Calculated properties

Q: What does HSE06-D3(BJ)//r2SCAN+rVV10 give for the etch step F2(g) → 2 F (near the surface, with no covalent bond to it), with none of the surface's bonds parted, where those two aren't free atoms, but lie 2.0 Å apart as the molecule's anion (the first reaction of F2 near the C-C back bond of (*C)3CH) on H-passivated diamond(111), one H on each top C atom (lateral cell size: 0.88 nm²) (remark: a state is metallic, and so sensitive to the k-mesh; its electronic state is in doubt; its k-points omit Γ, so the gap may be too wide; the gas has taken charge in one state, which semilocal DFT tends to put too low)?
A: The theoretical gap of the thin slab with its surface states (with the products adsorbed) is 0.00 eV.

Task: estimate the ωB97X-D3(BJ) result for gaseous CuHCp(OH).
Answer: dipole moment 2.77 D

Q: What does HSE06//r2SCAN+rVV10 give for the clean p(2×2)-reconstructed Ge(100) surface with asymmetric (buckled) dimers after uptake of 3.1 F atoms/nm² (in-plane supercell area: 1.28 nm2) (remark: r2SCAN+rVV10 missed its lab check on level shifts)?
A: The highest occupied level of the slab's upper half (relative to vacuum) is -6.31 eV and the lowest unoccupied level of the slab's upper half (relative to vacuum) is -5.21 eV.

Task: estimate the r2SCAN molecular dynamics result for one impact of a neutral 50 eV Ar atom on monoclinic-phase HfO₂(-111) without adsorbates (impact at θi = 55°, aimed 1.49 Å off O lying 0.6 Å below the top and 0.70 Å off Hf lying 0.9 Å below the top, slab held at 0 K, depths counted downward from the highest host atom, negative above it) (remark: one trajectory, not a mean).
Answer: gain in potential energy (at 25.9 fs) 0.18 eV, gain in potential energy (at 30.1 fs) 1.05 eV, gain in potential energy (at 43.5 fs) 8.64 eV, gain in potential energy (at 48.8 fs) 26.49 eV, gain in potential energy (at 55.7 fs) 16.43 eV and gain in potential energy (at 84.2 fs) 18.03 eV

Task: estimate the r2SCAN result for the N-Y pair (Nᵢ–Y_Al) in aluminum nitride (AlN) (q = +3, point group C1) (remark: the structure may be metastable in r2SCAN).
Answer: bond length N-N (the shortest at the defect) 1.251 Å and net spin moment 0 μB

Task: estimate the PBEsol ΔSCF on r2SCAN+rVV10 geometries result for an N atom (in C9H16HfN2; bonded to 2 C and Hf) of the adsorbed product of the step O-Hf(C5H5)(NMe2)2* + H → O-Hf(C5H5)(NMe2)(NMeCH2)* + H2 (earlier: HfCp(NMe2)3 binds at O-H and loses NMe2 as HNMe2) on α-cristobalite SiO₂(101) slab with single (Q3) silanols at a coverage of 4.9 nm⁻² (coverage = 0.61/nm2) (remark: not checked against measurements; the product may have lower forms).
Answer: core-level N 1s binding-energy shift (relative to N bonded to 2 C and Hf in gaseous HfCp(NMe2)3, a mean over 3 such atoms) 1.16 eV

Q: What does r2SCAN give for an O atom (bonded to 1 In and 2 Ga; 3.54 Å from the defect) at an O vacancy holding one H (charge -1; as H on metal; the missing O was bonded to 1 In and 2 Ga; nearest metals Ga at 1.6 Å, In at 1.7 Å, Ga at 2.2 Å, Ga at 3.3 Å and In at 3.4 Å) in amorphous oxide of In and Ga in the atomic ratio 1:5 (remark: not checked against measurements; a learned potential made the glass; metals trap two of the electrons, and in HSE06 such forms are almost never as stable as charge +1; includes a lasting rearrangement of the glass; without the cell's charged background, about 0.2 eV higher per unit of positive charge; with the core hole its sign may differ)?
A: The initial-state O 1s binding-energy shift (relative to its element's mean in the defect-free film) is 0.25 eV and the initial-state O 1s binding-energy shift (relative to the same atom without the defect) is 0.04 eV.

Task: estimate the r2SCAN+rVV10 result for the band of the rock of CH3 bonded to Ru and Si (mixed with the rock of CH3 bonded to Si; the highest in wavenumber of 3 such; one mode per cell) at the reacting site before the step SiMe3* → SiMe2* + Me* (earlier: SiMe3(NMe2) dissociates at its bond to NMe2) on clean Ru(0001) surface (slab model with a cell area of 1.0 nm²).
Answer: share of the named motion in the band 48 %